Computed values

tungsten cobalt phosphide (W2CoP2) [#115] by r²SCAN → net magnetic moment μ 0.00 Bohr magnetons per atom
P2S8 [#1] by r2SCAN+D4 → net magnetic moment μ 0.00 Bohr magnetons per atom
titanium molybdenum sulfide (TiMoS2) [#164] by GGA-PBE → net magnetic moment μ 0.00 Bohr magnetons per atom
GeO2 [I4/m] by HSE06 → net magnetic moment μ 0.00 Bohr magnetons per atom
gadolinium molybdenum carbide (Gd2Mo2C3) [#12] by GGA-PBE → net magnetic moment μ 2.00 Bohr magnetons per atom
ruthenium molybdenum chloride (RuMoCl6) [#5] by r2SCAN+U+rVV10 (remark: the magnetic order is undecided) → net magnetic moment μ 0.00 Bohr magnetons per atom
Na7Ni12Te6O36 [#3] by r2SCAN+U (remark: the magnetic order is undecided) → net magnetic moment μ 0.21 Bohr magnetons per atom
Li9BN4 [#12] by HSE06 → net magnetic moment μ 0.00 Bohr magnetons per atom